r2SCAN run on Mo (Im-3m), (100) cleavage through a layer of substitutional Hf on Mo sites, Hf coverage 2.52 atoms nm⁻² or 1 per 4 primitive 1×1 cells, no net cell charge, cleavage through a 1.58 Å interlayer gap (remark: not checked against measurements; r2SCAN probably overstates the clean faces' magnetism) finished: W_sep(with Hf) − W_sep(pure) per Hf atom for rigid cleavage = -0.78 eV, σ_max of the rigid traction–separation curve = 41.0 GPa, peak traction change Δσ_max/σ_max,0 relative to the pure crystal = -4.4 %